[r²SCAN+rVV10] F7LaRu [P21/c] (remark: the magnetic order is undecided): largest atomic moment = 1.14 μB, magnetisation = 0.00 T, lead of parallel spins over the best other order = 0.0 meV per magnetic atom
[r²SCAN] Cu8ZnBe3O16 [P-4m2] (remark: the magnetic order is undecided): largest atomic moment = 1.03 μB, magnetisation = 0.74 T, lead of parallel spins over the best other order = 1 meV per magnetic atom
[r²SCAN] GeMo2N4 [Aem2]: largest atomic moment = 0.94 μB, magnetisation = 0.00 T, size of the spin polarisation at Fermi level = 0.00 %, lead of parallel spins over the best other order = -168.8 meV per magnetic atom
[r²SCAN] Fe2IrNi2 [C2]: largest atomic moment = 3.12 μB, magnetisation = 1.55 T, size of the spin polarisation at Fermi level = 36 %, lead of parallel spins over the best other order = 43 meV per magnetic atom
[r²SCAN+rVV10] ORhSe [P21/c] (remark: the magnetic order is undecided): largest atomic moment = 0.32 μB, magnetisation = 0.00 T, size of the spin polarisation at Fermi level = 0.00 %, lead of parallel spins over the best other order = -3 meV per magnetic atom
[r²SCAN+U] Cu4La4O9 [Pmm2]: largest atomic moment = 0.63 μB, magnetisation = 0.00 T, lead of parallel spins over the best other order = -34 meV per magnetic atom
[r²SCAN+U] BaMo2O4 [Fd-3m]: largest atomic moment = 1.77 μB, magnetisation = 0.00 T, lead of parallel spins over the best other order = -17 meV per magnetic atom
[r²SCAN] LiMg3Co4Mn8S16 [P-4m2]: largest atomic moment = 4.11 μB, magnetisation = 0.48 T, size of the spin polarisation at Fermi level = 100 %, lead of parallel spins over the best other order = -162 meV per magnetic atom
[r²SCAN+U+rVV10] CoCrF7 [P1]: largest atomic moment = 3.12 μB, magnetisation = 0.00 T, lead of parallel spins over the best other order = -65 meV per magnetic atom
[r²SCAN+rVV10] BiIrO6Sc [P321]: largest atomic moment = 0.95 μB, lead of parallel spins over the best other order = -90 meV per magnetic atom
[r²SCAN] Co3MoNi3 [R3]: largest atomic moment = 1.86 μB, magnetisation = 0.93 T, size of the spin polarisation at Fermi level = 25 %, lead of parallel spins over the best other order = 48 meV per magnetic atom
[r²SCAN] MnScN2 [I41/amd]: largest atomic moment = 3.28 μB, magnetisation = 0.00 T, size of the spin polarisation at Fermi level = 0.00 %, lead of parallel spins over the best other order = -23 meV per magnetic atom
[r²SCAN+U] Cu2WTcO6 [R-3]: largest atomic moment = 1.56 μB, magnetisation = 0.00 T, lead of parallel spins over the best other order = -62.6 meV per magnetic atom
[r²SCAN] MnFeN [Pmn21]: largest atomic moment = 3.05 μB, magnetisation = 0.00 T, size of the spin polarisation at Fermi level = 0.00 %, lead of parallel spins over the best other order = -147 meV per magnetic atom
[r²SCAN] MgCo4Ni8Zn3 [Pm-3m] (remark: the magnetic order is undecided): largest atomic moment = 2.04 μB, magnetisation = 0.00 T, size of the spin polarisation at Fermi level = 0.00 %, lead of parallel spins over the best other order = -2 meV per magnetic atom
[r²SCAN+rVV10] BiO5Ru [R-3c] (remark: the magnetic order is undecided): largest atomic moment = 0.42 μB, magnetisation = 0.13 T, size of the spin polarisation at Fermi level = 63 %, lead of parallel spins over the best other order = 1 meV per magnetic atom
[r²SCAN] Ba5Hf4KO18RuTc [P2/m]: largest atomic moment = 1.62 μB, magnetisation = 0.00 T, lead of parallel spins over the best other order = -62 meV per magnetic atom
[r²SCAN] AgFe3Ru3 [Pmm2] (remark: the magnetic order is undecided): largest atomic moment = 2.97 μB, magnetisation = 1.00 T, size of the spin polarisation at Fermi level = 25 %, lead of parallel spins over the best other order = 0.0 meV per magnetic atom
[r²SCAN+rVV10] CuWF8 [P-1]: largest atomic moment = 0.76 μB, magnetisation = 0.00 T, lead of parallel spins over the best other order = -8 meV per magnetic atom
[r²SCAN+U] CuF2FeKO2 [P4/nmm]: largest atomic moment = 3.78 μB, magnetisation = 0.00 T, lead of parallel spins over the best other order = -113 meV per magnetic atom
[r²SCAN+rVV10] Bi3S5 [R-3m] (remark: the magnetic order is undecided): largest atomic moment = 0.17 μB, magnetisation = 0.03 T, size of the spin polarisation at Fermi level = 44 %, lead of parallel spins over the best other order = 0.0 meV per magnetic atom
[r²SCAN] La3Hf4N3 [P3]: largest atomic moment = 0.23 μB, magnetisation = 0.00 T, size of the spin polarisation at Fermi level = 0.00 %, lead of parallel spins over the best other order = -56 meV per magnetic atom
[r²SCAN+rVV10] La2Te5V [Pbam]: largest atomic moment = 2.04 μB, magnetisation = 0.00 T, size of the spin polarisation at Fermi level = 0.00 %, lead of parallel spins over the best other order = -8 meV per magnetic atom
[r²SCAN] BiIrO6PtRh [C2]: largest atomic moment = 0.38 μB, magnetisation = 0.00 T, lead of parallel spins over the best other order = -61 meV per magnetic atom